## MoWS$_{2}$Se$_{2}$ (P3m1, #156), Fe on the Mo site (Fe$_{\mathrm{Mo}}$), 1 in 4
PBE+D3(BJ) results
total magnetic moment per cell: 2 μB
highest spin magnetic moment among all atomic sites: 1.780 μB

## rhombohedral AlLaO$_{3}$, N on the O site (N$_{\mathrm{O}}$), 16.7% N
RPBE results
total magnetic moment per cell: 1 μB
highest spin magnetic moment among all atomic sites: 0.614 μB

## CrSe2 (P63/mmc), neutral B interstitial, under +1% of biaxial strain in the (0001) plane, 24-atom cell
LDA results
total magnetic moment per cell: 0.999 μB
highest spin magnetic moment among all atomic sites: 0.532 μB

## Zn$_{3}$MgO$_{4}$ (Amm2, #38), neutral vacancy on the Zn sublattice (V$_{\mathrm{Zn}}$) (site 1 of 2), 32-atom cell
r²SCAN results
total magnetic moment per cell: 1.998 μB
highest spin magnetic moment among all atomic sites: 0.337 μB